Simulation summary

CoCuIn2 (P6/mmm), neutral In-on-Co antisite, 36-atom cell / r2SCAN / DOS within ~0.4 eV of EF: 0.375 states/eV per atom / degree of spin polarisation around EF: -20.91 % / total spin magnetic moment of the cell: 11.19 μB / largest atomic spin magnetic moment: 1.612 μB
Au9MnMg2 (P4/mmm, No. 123), neutral missing Au atom (VAu) (site 2 of 4), 24-atom cell / r2SCAN / DOS within ~0.4 eV of EF: 0.298 states/eV per atom / degree of spin polarisation around EF: -10.10 % / total spin magnetic moment of the cell: 9.427 μB / largest atomic spin magnetic moment: 4.513 μB
Zr8CN7 (P4/mmm) / rMS-RPBEl / DOS within ~0.4 eV of EF: 0.297 states/eV per atom
ZnCu2RuY4 (R-3m, No. 166), Cd-on-Cu substitution (CdCu), 1 in 8 / r2SCAN / DOS within ~0.4 eV of EF: 0.624 states/eV per atom
Rh3Ca2P (R-3m, No. 166), Pd-on-Rh substitution (PdRh), 1 in 12 / HSE06 / DOS within ~0.4 eV of EF: 0.347 states/eV per atom
Ti (C2/m) / r²SCAN+SOC / DOS within ~0.4 eV of EF: 1.262 states/eV per atom
Mn4CrW (F-43m, No. 216), neutral Cr-on-W antisite defect (CrW), 24-atom cell / PBEsol / DOS within ~0.4 eV of EF: 1.378 states/eV per atom
CoSeBr (Pmmn, No. 59), neutral Co-on-Se antisite defect (CoSe), 24-atom cell / rVV10 / DOS within ~0.4 eV of EF: 0.600 states/eV per atom / degree of spin polarisation around EF: -11.91 % / total spin magnetic moment of the cell: 2.441 μB / largest atomic spin magnetic moment: 1.637 μB
Ni3Mo (P63/mmc, No. 194), neutral missing Ni atom (VNi), 24-atom cell / HSE06 / DOS within ~0.4 eV of EF: 0.643 states/eV per atom
MoRhO5 (Pmma, No. 51) / AM05 / DOS within ~0.4 eV of EF: 0.371 states/eV per atom / degree of spin polarisation around EF: 8.14 % / largest atomic spin magnetic moment: 0.173 μB
AlPt3Sc2 (R-3m, No. 166), Hf-on-Sc substitution (HfSc), 6.25% Hf / HSE06 / DOS within ~0.4 eV of EF: 0.372 states/eV per atom
NiCo4WSi9 (R3m, No. 160) / HISS / DOS within ~0.4 eV of EF: 0.207 states/eV per atom